Calculated properties

| Formula | Space group | Functional | Hole conductivity effective mass (directional harmonic mean) [m₀] |
|---|---|---|---|
| tetragonal YSc2AlN4 | I-4m2 | DFT-PBEsol | 0.324 |